{"compound": "Cu2MgO4", "space_group": "I41/a", "method": "DFT-r2SCAN", "low-frequency dielectric constant": 16}
{"compound": "hexagonal W2MoTe2Se4", "space_group": "P-6m2", "method": "r2SCAN and r2SCAN+rVV10", "low-frequency dielectric constant": 13}
{"compound": "rhombohedral CaMgSe2", "space_group": "R-3m", "method": "DFT-r2SCAN", "low-frequency dielectric constant": 14}
{"compound": "hexagonal cobalt carbodiimide", "space_group": "P63/mmc", "method": "r2SCAN and HSE06", "low-frequency dielectric constant": 11}